Computed values

DFT-PBEsol predicts that the (110) surface of La2ScZn (P4mm) (t_film = 10.0 Å) has a work function φ of 3.10 eV. DFT (LDA) predicts that a (010) slab of La5FeAg2 (thickness: approx. 12 Å, indexing: ordered cell, substitution: Y for outermost La) has a work function φ of 3.35 eV. DFT (LDA) gives the (100) surface of Sc4Ga2O (I4/mmm) (10.4 Å film) a work function φ of 3.29 eV. DFT (LDA) gives the (100) surface of In2AlSb3 (Cmc21) (t_film = 8.9 Å) a work function φ of 4.76 eV. HSE12s predicts that a (100) slab of Rh4NiZn (thickness: approx. 13 Å, indexing: ordered cell, substitution: Co for outermost Ni) (remark: doubtful) has a work function φ of 4.67 eV. DFT-PBEsol gives the (110) surface of Fe5Pt3Pd2 (P4/mmm) (t_film = 7.6 Å) a work function φ of 4.93 eV. DFT (LDA) gives the (100) surface of NbPt3 (Pmmn) (t_film = 9.1 Å) a work function φ of 5.38 eV. HSEsol predicts that a (001) slab of EuVO4 (~11 Å thick, outermost O replaced by S) (remark: doubtful: this k-mesh is coarse for a metal) has a work function φ of 5.42 eV.